Relaxed structures from a DFT study of S substituting for Cu at the coincidence interface of Al-terminated θ-CuAl2(001) with TiN(001)

They can include metastable forms and reference structures, such as a clean host or a free molecule. Learned potentials proposed many of the starting structures, and made any amorphous part.

A slab (Al48Cu23N32STi32), relaxed in r2SCAN with the first 28 atoms held:
136
Lattice="6.0007 6.0007 0 -6.0007 6.0007 0 0 0 34.26" pbc="T T F"
N 0.001 3.001 12.831
N -2.999 6.002 12.831
N 3.002 6.001 12.831
N 0.001 9.002 12.831
N 0.001 0.001 12.852
Ti 1.492 1.51 12.868
N -2.999 3.001 12.852
N 3.002 3.001 12.852
Ti -4.491 4.51 12.868
Ti -1.49 4.492 12.868
Ti 1.51 4.51 12.868
N 0.001 6.001 12.852
Ti -1.508 7.493 12.868
Ti 1.492 7.511 12.868
Ti 4.493 7.492 12.868
Ti -1.49 10.493 12.868
Cu 0.001 0.001 14.768
Cu -2.999 3.001 14.768
Cu 3.002 3.001 14.768
Cu 0.001 6.001 14.768
Al 0.996 2.006 15.966
Al -0.994 3.996 15.966
Al -3.994 5.006 15.966
Al 2.007 5.006 15.966
Al -2.004 6.997 15.966
Al 3.997 6.996 15.966
Al 0.996 8.007 15.966
Al -0.994 9.997 15.966
S -0.008 6 3.959
Ti 0 6.001 6.082
N -1.503 1.506 6.498
N -4.493 4.495 6.498
N -4.493 7.507 6.497
N -1.503 10.496 6.497
Ti -2.997 3.002 6.648
Ti 0.004 3.004 6.644
N -1.507 4.492 6.554
N 1.512 4.493 6.553
Ti -5.998 6.001 6.648
Ti -2.996 6.002 6.645
Ti 3.001 6.001 6.644
N -1.507 7.51 6.554
N 1.512 7.51 6.553
Ti -2.997 9.001 6.647
Ti 0.002 8.999 6.644
N -2.998 3.001 8.629
N 0.003 3.002 8.624
N -5.999 6.001 8.636
N -2.998 6.002 8.625
N 3.002 6.001 8.624
N -2.998 9.002 8.627
N 0.002 9.001 8.624
Ti -1.504 1.508 8.654
Ti 1.507 1.508 8.653
Ti -4.493 4.494 8.654
Ti -1.451 4.546 8.659
Ti 1.457 4.546 8.658
N 0.002 6.001 8.667
Ti -1.453 7.457 8.658
Ti 1.456 7.456 8.658
Ti -1.502 10.495 8.654
Ti 0.002 0.001 10.743
Ti 0.003 3 10.733
Ti -3 6.003 10.734
Ti 3.003 5.999 10.733
Ti 0 9.002 10.733
N 1.501 1.502 10.802
Ti -2.999 3.001 10.758
Ti 3.002 3.001 10.76
N -4.497 4.502 10.802
N -1.496 4.502 10.803
N 1.502 4.505 10.803
Ti 0.002 6.001 10.818
N -1.499 7.498 10.803
N 1.499 7.501 10.803
N 4.499 7.5 10.802
N -1.498 10.501 10.802
Cu 0.002 0 17.174
Cu -2.999 3.001 17.178
Cu 3.002 3.001 17.17
Cu 0.002 6.001 17.173
Al 0.952 3.954 18.348
Al 3.957 5.045 18.347
Al -3.954 6.957 18.347
Al -0.95 8.048 18.348
Al -0.954 2.047 18.361
Al -2.046 5.043 18.358
Al 2.049 6.96 18.358
Al 0.957 9.955 18.36
Cu 0.001 0 19.566
Cu -2.999 3.001 19.583
Cu 3.002 3.001 19.558
Cu 0.002 6.001 19.568
Al 0.962 2.039 20.733
Al 2.04 5.038 20.732
Al -2.037 6.964 20.731
Al -0.959 9.963 20.734
Al -0.962 3.962 20.753
Al -3.96 5.036 20.752
Al 3.962 6.966 20.753
Al 0.965 8.041 20.754
Cu 0.002 0.001 21.949
Cu 3.002 3.001 21.938
Cu -2.999 3.001 21.991
Cu 0.001 6.001 21.95
Al 0.957 3.953 23.133
Al 3.953 5.046 23.132
Al -3.95 6.957 23.132
Al -0.955 8.049 23.132
Al -0.967 2.044 23.171
Al -2.04 5.031 23.171
Al 2.043 6.971 23.17
Al 0.969 9.958 23.171
Cu 0.001 0 24.339
Cu 0.002 6.001 24.343
Cu -2.999 3.001 24.424
Cu 3.002 3.001 24.361
Al 0.94 2.08 25.413
Al 2.085 5.063 25.41
Al -2.082 6.94 25.409
Al -0.936 9.922 25.413
Al -0.961 3.994 25.565
Al -3.989 5.04 25.557
Al 3.992 6.963 25.557
Al 0.964 8.008 25.565
Cu -5.999 6.001 26.824
Cu 0.001 6.001 26.828
Cu -2.999 3.001 26.949
Al -0.744 2.176 27.729
Al 1.22 3.953 27.706
Al 3.962 4.773 27.713
Al -2.183 5.264 27.728
Al 2.186 6.739 27.729
Al -3.958 7.23 27.713
Al -1.217 8.05 27.705
Al 0.748 9.826 27.729
